Within r2SCAN, GdMgAg (space group #189) is found to have a calculated band gap of 0.0 eV.
Ti₃MoB₆ (space group #38) was studied in r2SCAN, where its calculated band gap equals 0.0 eV.
BiMg₂O₂(AsO₄) (space group #63) was studied in HSE06, where its calculated band gap equals 4.8 eV.
Within HSE06, KPaO₃ (space group #227) is found to have a calculated band gap of 4.2 eV.
Within HSE06, BaCS₃ (space group #62) is found to have a calculated band gap of 1.9 eV.
Within r2SCAN, Mg₂VO₃ (space group #164) is found to have a calculated band gap of 1.0 eV.
La2NiCoO6 (space group R-3) was studied in HSE06, where its calculated band gap equals 1.7 eV.
Within HSEsol, Fr₂NaSbCl₆ (space group #186) is found to have a calculated band gap of 4.0 eV.